Calculated properties

r2SCAN-D4//ωB97X-D3(BJ) predicts that the post-reactive complex in the gas-phase abstraction reaction of WCl$_{5}$ with CH$_{3}$ to give WCl$_{4}$ and CH$_{3}$Cl (triplet) (remark: not checked against measurements; strong spin-orbit coupling is left out) has an enthalpy minus the summed enthalpies of the isolated reactants, all at 298 K of -102.5 kJ mol⁻¹.

rev-vdW-DF2 gives Cu(acac) adsorbed on Al-terminated θ-CuAl2(001) precovered with 10.9 O per nm² (1.83 nm² cell, acac: acetylacetonate) (remark: the surface itself rearranges; a bond is so stretched that an adsorbate may be little more than its pieces; the layer rearranges into a higher form than its reference, and a lower one may exist; an adsorbed state may be short-lived; the layer has a lower arrangement that the search missed) a d(Cu_ads–Al_surf), shortest of 2.37 Å, a shortest bond between an Cu atom of the adsorbate and an Cu atom of the surface of 2.50 Å, a d(C_ads–Al_surf), shortest of 2.04 Å, a d(O_ads–Al_surf), shortest of 1.78 Å, a longest C-C bond length in the adsorbate of 1.53 Å and a largest C-O bond length inside the adsorbate of 1.51 Å.